DFT results

Crystal; Space group; Case; Method; Remark; Result; lab value
monoclinic ZrTi5N6; No. 12; (001) plane strained biaxially by +1%; r²SCAN; -; calculated band gap 0.0 eV; -
orthorhombic InGa3Sb4; No. 38; -; GGA-PBEsol; doubtful; density 5.593 g/cm³; -
tetragonal Zn2SSe; No. 115; -1.5% axial strain along [100] at fixed cross-section; Stillinger-Weber (force field); -; lowest optical phonon at the zone centre (negative if imaginary) 138.0 cm⁻¹; -
BaCa2F6; P-3m1; P3m1 order with 33% unlike pairs; GGA-PBEsol; -; volume 15 Å³/atom; -
monoclinic SnCuO2; No. 6; -; PBEsol+D3(BJ); doubtful; density of states within about 0.2 eV of the Fermi level 0.264 states/eV per atom; -
tetragonal Lu6ZnSnC2; No. 123; -; GGA-PBEsol; -; "lattice constant a 4.683 Å; lattice constant c 9.385 Å; density 10.15 g/cm³; mean distance to the nearest neighbour 2.529 Å"; -
rhombohedral PbGe2C; No. 160; (11-20) plane strained biaxially by +1.6%; GGA-PBEsol; -; "lattice constant c 19.42 Å; density 7.164 g/cm³; mean distance to the nearest neighbour 2.188 Å; shortest distance from C to its first shell of neighbours 1.979 Å; longest distance from C to its first shell of neighbours 1.979 Å; strain normal to the (11-20) plane -0.846 %"; -
monoclinic Ga8P3As5; No. 3; -2.25% [100] uniaxial strain; r²SCAN; -; volume 21 Å³/atom; -
orthorhombic magnesium selenate; No. 63; using the MgSO4 cell parameters; GGA-PBEsol; -; mean electron effective mass 0.52 m_e; -
monoclinic Co5AgCu2; No. 6; ε_biax = +1.6% in the (100) plane, all other strains zero; GGA-PBE; -; "density of states within about 0.2 eV of the Fermi level 1.051 states/eV per atom; spin polarisation near the Fermi level -72.46 %; largest spin moment on one atom 1.745 μB; mean in-plane stress, positive in tension 5.364 GPa"; -
Mn3AlC; Pm-3m; at 5 GPa; GGA-PBE; -; "density of states within about 0.2 eV of the Fermi level 0.732 states/eV per atom; spin polarisation near the Fermi level -41.55 %; largest spin moment on one atom 1.187 μB"; Mn3AlC (perovskite type, Pm-3m) at ambient pressure: ordered moment = 1.25 μB (for Mn)
TaW2MoS8; P3m1; -1.5% uniaxial strain along [1-100]; r²SCAN+D3(BJ); -; "lattice constant a 3.175 Å; lattice constant c 24.66 Å; density 6.884 g/cm³; mean distance to the nearest neighbour 2.406 Å; shortest distance from S to its first shell of neighbours 2.395 Å; longest distance from S to its first shell of neighbours 2.440 Å"; -
rhombohedral PtNi3Al4; No. 146; using the PtNi3Si4 cell parameters; r²SCAN; doubtful; density of states within about 0.2 eV of the Fermi level 0.218 states/eV per atom; -
trigonal CdZn2S3; No. 156; using the CdZn2Se3 cell parameters; Stillinger-Weber (force field); -; "shear modulus (Hill average) 36.82 GPa; Young's modulus (Hill average) 90.47 GPa; elastic constant C11 111.0 GPa; elastic constant C12 32.19 GPa; elastic constant C13 26.08 GPa; elastic constant C33 109.4 GPa"; -
monoclinic Al5In3P2As2Sb4; No. 8; -; PET-OMat-S (machine-learned potential); -; formation energy -0.2 eV/atom; -
cubic NbW2Al; No. 225; -; LDA (VWN); -; "density of states within about 0.2 eV of the Fermi level 0.918 states/eV per atom; mean Fermi velocity 4.412 10⁵ m/s"; -
Hf2ZrS3Se3; P3m1; +1.5% biaxial strain in the (0001) plane; GW (G0W0 from PBE); -; calculated band gap 1.2 eV; -
Sr4MgTi3O10; Cm; -; GGA-PBEsol; -; density of states within about 0.4 eV of the Fermi level 0.238 states/eV per atom; -
tetragonal LiPbN; No. 131; at p = 6 GPa; PET-MAD-S 1.6 (machine-learned potential); -; lowest optical phonon at the zone centre (negative if imaginary) -173.6 cm⁻¹; -
monoclinic Al2TaNbO8; No. 8; ε_biax = +3.6% in the (001) plane, all other strains zero; GGA-PBE; doubtful; hole mass (harmonic mean over directions) 3.711 m_e; -
H2Mg2SiO5; Imm2; +2% biaxial strain in the (001) plane, other dimensions held; r²SCAN; -; mean electron effective mass 0.47 m_e; -
rhombohedral InCu3O2; No. 166; at p = 7.5 GPa; GGA-PBEsol; -; density of states within about 0.2 eV of the Fermi level 0.127 states/eV per atom; -
orthorhombic SnGeSi2O8; No. 65; -; GGA-PBE; -; "hole mass (harmonic mean over directions) 1.388 m_e; shear modulus (Hill average) 136.8 GPa; Young's modulus (Hill average) 341.8 GPa"; -
trigonal Mg6S3Se2Te; No. 156; -; PET-MAD-S 1.6 (machine-learned potential); without LO-TO splitting; highest zone-center phonon frequency 396 cm-1; -